Calculated properties

V2MoSe4Te2 (P-6m2); r2SCAN+rVV10; volume: 23 Å^3/atom
CuAu-I-type PtMn; PBEsol+SOC; highest atom-resolved orbital moment mL in absolute value: 0.040 Bohr magnetons
LaMn2GeSi (I4mm, no. 107), +1.5% (001) biaxial strain; WC; magnetic moment: 0.7 μB/atom
Pb2CSn (Ama2); MACE-MPA-0 (machine-learned potential); formation energy: 0.7 eV per atom
Mo2SnB (R3m, no. 160); DFT (r2SCAN); volume: 15 Å^3/atom
ZrMoCN (R3m, no. 160), under 12 GPa; PET-MAD-S 1.6 (machine-learned potential); volume: 11 Å^3/atom
ZrNi2Cu (I4/mmm); DFT (r2SCAN); volume: 13 Å^3/atom
UPd2Si2 (I4/mmm, no. 139), (001)-plane biaxial strain: +3.6%, cell clamped out of plane; DFT (PBEsol); DOS within ~0.4 eV of EF: 1.655 states/eV per atom; ΔE vs. the undeformed cell: 41.16 meV per atom; mean in-plane stress σ∥ (positive = tensile): 9.925 GPa
TiMo3Se6Te2 (Imm2, no. 44), under 2 GPa; r2SCAN+D3(BJ); volume: 21 Å^3/atom
LaBi2 (Cmmm, no. 65); DFT (r2SCAN); DOS within ~0.2 eV of EF: 0.465 states/eV per atom
C4H12CuN2O4 (P21/c), at 2 GPa; PBEsol+D3(BJ); magnetic moment: 0.0 μB/atom
VCoNiSi3 (R3m, no. 160), +0.75% strain applied along the [1-100] axis; LDA (VWN) (remark: doubtful: the gap is so narrow that the bands may be crossed or inverted); calculated band-gap energy: 0.0 eV
MnPtCuAl (F-43m, no. 216), parallel spins; DFT (PBEsol); DOS within ~0.4 eV of EF: 0.460 states/eV per atom; spin polarization P close to the Fermi level: -16.80 %; max. atomic spin moment ms: 3.476 Bohr magnetons
C13H6F4O4Se (P2_12_12_1, no. 19); rVV10; bulk modulus: 14 GPa
BeFeSi (I4mm, no. 107), in the BeOsSi lattice; hybrid DFT (HSE06); calculated band-gap energy: 1.2 eV
HfCo8 (I4/mmm, no. 139), NM calculation; DFT (PBEsol); unit-cell parameter a: 7.508 angstrom; length of lattice vector c: 3.483 angstrom; density ρ: 10.99 g/cm³; mean NN distance: 2.368 angstrom